First-principles data

## chlorinated monoclinic HfO₂(-111) surface with 2.3 terminal and 6.9 bridging Cl atoms per nm², reaction Ru(dmbd)(CO)3 → Ru(dmbd)(CO)2* + CO (Ru(dmbd)(CO)3 = tricarbonyl(2,3-dimethylbutadiene)ruthenium), cell footprint 1.31 nm²
r2SCAN+rVV10 results
remark: includes the strain of a crowded layer
Bader charge of the reacting Cl atom at the transition state: -0.68 e
Bader charge of the reacting Ru atom at the transition state: 0.83 e
Bader charge of the reacting C atom at the transition state: 1.11 e